Computed values

At the HSE06 level, a 2D form of Bi4O4Cl3Br (space group Amm2, orthorhombic) (number of layers: 2) shows a theoretical band-gap energy of 3.47 eV.
At the PBE level, Cu3NbSe3S (space group R3m, rhombohedral) shows an E_f of -0.55 eV per atom.
According to LDA, ZrTa2Ga9 (space group C2/m, monoclinic) has a density of states within about 0.4 eV of the Fermi energy of 0.216 states/eV per atom.
At the r2SCAN level, the (111) surface of C (space group Fd-3m, cubic) (12.3 Å thick hydrogen-passivated film) shows a surface formation energy with respect to the bulk and H2 molecules of -0.951 J m⁻².
According to PBEsol, Zn substituting for Tl in BaMg2Tl (space group Fm-3m) (1 in 8) has an energy of substitution of 0.62 eV.
At the PBEsol level, ReO3-type AlF3 shows an electron effective mass m* of 0.54 m0.
According to PBE, the (010) surface of orthorhombic CaCl2 (space group Pnnm, orthorhombic) (film 16.2 angstroms in thickness) has an ionization energy of 7.87 eV.
According to PET-OMat-S (machine-learned potential), Ni3Cd2Sn2 (space group C2/m, monoclinic) has a bulk modulus K of 83 GPa.
At the PBE level, Ti3GeAs4O2 (space group P1, triclinic) shows a cell volume per atom of 23.5 Å^3/atom.
At the PBEsol level, boron on the carbon site in Hf3CN2 (space group C2/m, monoclinic) (on 1 of 5 sublattice sites) shows a density of states within about 0.4 eV of the Fermi energy of 0.237 states/eV per atom.
At the LDA level, the (11-20) surface of Ta2CN (space group P3m1, trigonal) (film 4.8 angstroms in thickness) shows an electron work function of 4.14 eV.
According to PBE, the (110) surface of fluorite CdF2 (film 3.9 angstroms in thickness) has a theoretical band-gap energy of 3.14 eV. Experimentally, bulk CdF2 (cubic fluorite, Fm-3m) has a band gap of 8.0 eV.
According to PBEsol, 3C-Ag has an average electron speed at the Fermi level of 13.91 10⁵ m/s.
At the HSE06@PBE level, the (010) surface of MgSiSb2 (space group Pna2_1, orthorhombic) (film 13.5 angstroms in thickness) shows an electron affinity (EA) of 3.92 eV.
At the PBEsol+D3(BJ) level, a neutral missing arsenic atom (next to 1 Al and 3 Ga) in Ga2AlAs3 (space group P3m1, trigonal) (vs. pure elements, 24 atoms/cell) (remark: doubtful: it includes the strain energy of another functional's geometry) shows a defect formation energy of 3.48 eV.
At the PBE level, the (001) surface of B20 RhGe (space group P2_13, cubic) (film 7.3 angstroms in thickness) shows a density of states within about 0.2 eV of the Fermi energy of 0.606 states/eV per atom.